Calculated properties

We ran HSE06 at r²SCAN's lattice on the hydrogen-aluminum pair (H_i–Al_Si) in c-silicon (charge 0, Cs symmetry, local vibrational mode: the highest of 2, mainly a stretch of Si-H) (remark: rough, as the stretch pulls hard on its neighbours) and found that its harmonic vibrational frequency (64-site supercell, single k-point) is 2183 cm⁻¹.
When the aqueous conversion of [ZrF(OH)2(H2O)4]⁺ (pentagonal bipyramidal, singlet) to [ZrF(OH)2(H2O)5]⁺ (dodecahedral, singlet) (balanced by liquid water) is calculated with ωB97M-V/SMD//B3LYP-D4 with 12 explicit outer waters and a learned potential's vibrations (remark: not checked against measurements; unsure by about 10 kJ/mol), the ΔG⦵ at 25 °C is 6.0 kJ/mol.